DFT results

Calculations on a sheet of Bi4GeSnTe8 in P-1, #2 (1 layer) with rVV10 yield a mean nearest-neighbor separation of 3.098 angstrom, a distance between the outermost atomic planes of 11.36 angstrom, a length of lattice vector a of 4.441 angstrom and a unit-cell edge length b of 7.705 angstrom.
Calculations on the (110) surface of zinc-blende InSb in F-43m (6.9 Å film) with DFT (LDA) yield a mean nearest-neighbor separation of 2.798 angstrom, a slab thickness d between the centres of the outermost atoms of 5.118 angstrom and a smallest interatomic separation of 2.788 angstrom.
Calculations on half-Heusler HfNiSn(110) surface in F-43m, #216 (10.8 Å film) with DFT-r2SCAN yield a mean nearest-neighbor separation of 2.565 angstrom, a slab thickness d between the centres of the outermost atoms of 8.889 angstrom and a smallest interatomic separation of 2.490 angstrom.
Calculations on a sheet of Mo3Se2Te6W in Pm, #6 (2 layers) with PBE+D3(BJ) yield a mean nearest-neighbor separation of 2.662 angstrom, a distance between the outermost atomic planes of 23.68 angstrom and a mean spacing of neighbouring layers of 13.20 angstrom.